We ran r2SCAN on V_O+H+F near the interface of amorphous HfO$_2$ on amorphous InGaZn$_4$O$_7$ (within non-crystalline HfO$_2$, 0.2 Å from interface no. 1) (remark: one site in one model; shallow levels aren't counted; includes a wider rearrangement of the stack) and found that its stable charge state across the a-InGaZn$_4$O$_7$ band gap is 2 e. We ran HISS on substitutional aluminum (Al_Zn) with additional hydrogen near the a-Al$_2$O$_3$/a-InGaZn$_4$O$_7$ heterointerface (within non-crystalline InGaZn$_4$O$_7$, 2.3 Å from interface no. 1) (remark: one site in one model; shallow levels aren't counted) and found that its stable charge state across the a-InGaZn$_4$O$_7$ band gap is 2 e.